DFT results

With rVV10, we obtain for TlInCd2F4Cl2 (I4mm) a hole conductivity effective mass (directional harmonic mean) of 0.870 m0, a G_VRH of 9.65 GPa, a modulus of elasticity (Hill average) of 26.69 GPa, a maximum zone-centre vibrational frequency of the computational cell of 401.2 cm⁻¹, an excess enthalpy over a mechanical mixture of P4mm TlCdF2Cl and P4mm InCdF2Cl of 0.084 meV per atom and a Poisson's ratio (Voigt–Reuss–Hill average) of 0.383.